r2SCAN predicts that rhombohedral thallium lead trichloride (space group R3c, no. 161) has a r2SCAN-calculated ε$_{inf}$ of 4.05.
r²SCAN+rVV10 predicts that tetragonal LaPdSi$_3$ (space group I4mm, no. 107) has a total magnetic moment per atom of 0.0 μB/atom.
r2SCAN predicts that orthorhombic SrIn$_3$Sn$_2$ (space group Cmmm, no. 65) has a mean atomic volume of 28 A^3/atom.
BSE on r²SCAN gives monoclinic (HF)$_3$(NF$_3$) (space group P2$_1$, no. 4) a N K-edge XLD of 9.069 Mb and a BSE core-exciton binding energy of the first N K-edge peak of 9.6 eV.